- lithium beryllium fluoride LiBeF3 (#15): r²SCAN0 calculated direct band gap 12.07 eV
- half-Heusler PdMnSb, transition: Curie: PBE force theorem Curie–Weiss temperature from the magnetic force theorem 711 K, force-theorem magnon bandwidth 112 meV, spin-wave stiffness D from the magnetic force theorem 336 meV Å²
- OsSi4As3P (#1): HSE calculated band gap 2.01 eV
- Co3Au5Ga4 intermetallic (#123): r²SCAN V/N 14.4 Å³ per atom
- La6Co13Bi intermetallic (#140): r²SCAN crystallographic density Dx 7.84 g/cm3, decomposition energy (negative if stable) 18 meV per atom, energy of cohesion 4.52 eV atom⁻¹, D(EF) 0.70 per eV per atom
- lithium chromium technetium oxide LiCrTcO4 (#51): r²SCAN+U magnetization M 0.00 Bohr magnetons per atom
- MgH(BH4) (I212121): r²SCAN formation enthalpy -0.23 eV atom⁻¹
- M-type TaGdO4 (#15): r²SCAN formation enthalpy -3.51 eV atom⁻¹
- strontium calcium titanium oxide SrCaTiO4 (#39): r²SCAN formation enthalpy -3.34 eV atom⁻¹
- SO2 (#41): r²SCAN+rVV10 rigidity modulus 6 GPa, Young's modulus of elasticity 16 GPa
- Ti2Ga2Al3Ge (P-4m2): r²SCAN rigidity modulus 97 GPa, Young's modulus of elasticity 227 GPa
- Ni2Al intermetallic (#139): r²SCAN (remark: the magnetic order is undecided) largest atom-resolved magnetic moment 0.16 μ_B, saturation magnetisation μ_0M_s 0.00 T, absolute DOS spin polarization at EF 0.0 %, FM stabilisation energy against the most favourable competing order -0.9 meV per magnetic atom
- VLaON2 (#28): HSE calculated band gap 0.82 eV
- BeSeO4 (#82): r²SCAN V/N 12.9 Å³ per atom
- europium protactinium cobalt hydride EuPaCo2H6 (#123): r²SCAN crystallographic density Dx 9.06 g/cm3, energy of cohesion 3.52 eV atom⁻¹, D(EF) 0.54 per eV per atom
- thallium chromium fluoride TlCrF3 (#20): r²SCAN+U crystallographic density Dx 6.38 g/cm3, decomposition energy (negative if stable) 69 meV per atom
- ordered Cs0.5Na0.5F (#63): HSE calculated band gap 7.69 eV
- WC-type TaN: GGA-PBE magnetization M 0.00 Bohr magnetons per atom
- hafnium nickel hydride HfNi3H4 (#186): r²SCAN crystallographic density Dx 9.35 g/cm3, decomposition energy (negative if stable) 45 meV per atom, energy of cohesion 3.94 eV atom⁻¹, D(EF) 0.12 per eV per atom
- copper magnesium aluminum selenide CuMg2AlSe4 (#31): HSE calculated direct band gap 2.83 eV
- Li5NS (P63/mmc): r²SCAN+rVV10 crystallographic density Dx 1.71 g/cm3, decomposition energy (negative if stable) 91 meV per atom, energy of cohesion 3.10 eV atom⁻¹
- Na3CoH6 (Fm-3m): r²SCAN V/N 9.8 Å³ per atom
- lithium thallium vanadium bromide LiTl2VBr6 (#12): r²SCAN+rVV10 magnetization M 0.00 Bohr magnetons per atom
- Na5Ni2Sn5As6 (P3m1): GGA-PBEsol crystallographic density Dx 4.97 g/cm3, D(EF) 0.27 per eV per atom